Computed values

Mg2IrZn2 in C2/c, #15; DFT (PBEsol); theoretical band gap 0.00 eV
BaCuSe2 in P4/nmm, #129; hybrid DFT (HSE06); theoretical band gap 0.00 eV